First-principles data

Compound & System & Theory & Remark & Result \\
\hline
clean tungsten (110) surface & ordered monolayer of the thiol C12H10S (R-SH → RS* + ½ H2, R = biphenyl-4-yl), 3.54 molecules per nm², 1 per cell & r2SCAN+rVV10 on rev-vdW-DF2 geometries & this kind of calculation missed its lab check; such changes were mostly too negative & coating-induced work function change -1.60 eV \\
solid Hf(C5H4Me)2Cl2 & molecular crystal, space group Pnma, 4 formula units per primitive cell & rev-vdW-DF2 & - & ρ 2.262 g/cm³; length of the shortest crystallographic axis 6.447 Å; second largest of the lattice parameters a, b and c 12.169 Å; longest cell axis length 15.259 Å; wavenumber of the softest optical mode at Γ 25 1/cm \\